DFT results

compound, space group, theory, ΔE_f [eV/atom]
calcium zirconium tantalum nitride Ca3Zr2Ta2N8, C2, r2SCAN meta-GGA, -1.58